Simulation summary

Task: estimate the RPBE result for Sc at the Σ11 (113) symmetric tilt boundary about [11̄0] in fcc Ir (segregant areal density 1.17 nm^-2) (remark: the same calculation in r2SCAN missed its lab check).
Answer: minimum segregation energy over all sites, relative to the most stable bulk Ir site (negative if bound) -0.29 eV